Computed values

* Y2ZrPd9 [P4/mmm], neutral Y self-interstitial (Y_{i}), 24-atom cell: DFT-r2SCAN density of states within about 0.4 eV of the Fermi level 0.199 states/eV per atom
* V2MoSi [P42/mmc], neutral vacancy on the Si sublattice (v_{Si}), 32-atom cell: DFT-r2SCAN (remark: doubtful: the average over energy may be far from the value at the Fermi level itself, and can even change the other way) density of states within about 0.4 eV of the Fermi level 0.876 states/eV per atom
* ZrTaSn2S8 [P2/m], In substitutional on Sn (In_{Sn}) (site 2 of 2), 1 in 4: DFT-r2SCAN (remark: doubtful: the average over energy may be far from the value at the Fermi level itself, and can even change the other way) density of states within about 0.4 eV of the Fermi level 0.316 states/eV per atom
* Sr2NiCuAs2 [P-6m2], neutral Cu-on-As antisite defect (Cu_{As}) (next to 3 Ni), 24-atom cell: DFT-r2SCAN (remark: doubtful) density of states within about 0.4 eV of the Fermi level 0.385 states/eV per atom
* V12Al3Ge [Pmmm], Ga substituting for Al (site 2 of 2), 1 in 6: DFT-HSE06 (remark: doubtful: the cell isn't fully relaxed) density of states within about 0.4 eV of the Fermi level 0.746 states/eV per atom
* Pt5TlP [P4/mmm]: DFT-PBEsol density of states within about 0.4 eV of the Fermi level 0.256 states/eV per atom
* Ca3Pd2 [R-3], neutral Pd-on-Ca antisite defect (Pd_{Ca}) (10-fold site), 30-atom cell: DFT-r2SCAN density of states within about 0.4 eV of the Fermi level 0.410 states/eV per atom
* Y2Cu3Zn4Al [P-4m2], neutral Al-on-Y antisite defect (Al_{Y}), 40-atom cell: DFT-HSE06 density of states within about 0.4 eV of the Fermi level 0.406 states/eV per atom